First-principles data

Crystal & Case & Functional & Remark & Fermi contact coupling of 11B at the atom carrying the most spin, charge state -1 [MHz] \\
\hline
Si4O5N2 on Si(001) & Si dangling bond (backed by three Si, a model of the Pb1 centre) with B in place of the Si near the interface, 1.1 Å into the Si from interface 2 & hybrid DFT (HSE06) & one site in one model; this method missed its lab check & 48.0 \\